With rVV10, we obtain for neutral antisite chromium on the sulfur sublattice (CrS) (next to 3 Cr) in hexagonal MoCrS₄ [P6̄m2] (24-atom cell, μ_i = μ_i(pure element)) (remark: doubtful) a ΔE_f of 3.48 eV. Calculations on a neutral zinc-site vacancy (VZn) in trigonal Mg₂ZnO₃ [P3̄m1] (24-atom cell, μ_i = μ_i(pure element)) with PBEsol+D3(BJ) (remark: doubtful: it includes the strain energy of another functional's geometry) yield a ΔE_f of 6.30 eV. With MACE-MPA-0 (machine-learned potential), we obtain for a neutral aluminum-site vacancy (VAl) (next to 10 Al and 2 Mo) in rhombohedral MoAl₅ [R3̄c] (molybdenum-rich, 48 atoms/cell) a ΔE_f of 0.86 eV. With DFT (LDA), we obtain for a neutral fluorine interstitial (Fᵢ) in monoclinic Ge₃Si₇ [Cm] (silicon-rich, 30 atoms/cell) (remark: doubtful: it includes the strain energy of another functional's geometry) a ΔE_f of -1.95 eV. With MACE-MPA-0 (machine-learned potential), we obtain for a neutral oxygen-site vacancy (VO) in CaCl2-type GeO₂ (24-atom supercell at -1% equibiaxial strain parallel to (100), Ge-rich growth conditions) a ΔE_f of 1.89 eV. Calculations on a neutral W vacancy in WMoO6 [P4mm] (32-atom cell, from the pure elements) with DFT-r2SCAN (remark: doubtful: it includes the strain energy of another functional's geometry) yield a ΔE_f of 18.10 eV. Calculations on a neutral tin-site vacancy (VSn) in rhombohedral SnBiSbTe₄ [R3m] (28-atom cell, μ_i = μ_i(pure element)) with PET-OMat-S (machine-learned potential) (remark: doubtful: it includes the strain energy of another functional's geometry) yield a ΔE_f of 0.68 eV. With r²SCAN+rVV10, we obtain for a neutral sulfur-site vacancy (VS) in orthorhombic Rb₂MnS₂ [Ibam] (30-atom cell, μ_i = μ_i(pure element)) (remark: not the ground state; doubtful: it includes the strain energy of another functional's geometry) a ΔE_f of 4.65 eV.